Calculated properties

partially Br-substituted Ge(110):H (one H per top Ge atom, 4.4 H nm⁻² exchanged for Br) (surface area of 1.36 nm² per cell) was studied in r²SCAN+rVV10 (remark: from a provisional projection), where its mean ICOHP of the intact back bonds to Ge before the modification (surface Ge bonded to 1 Br of the added atoms) equals -5.32 eV and its mean ICOHP of the intact back bonds to Ge after the modification (surface Ge bonded to 1 Br of the added atoms) equals -5.36 eV.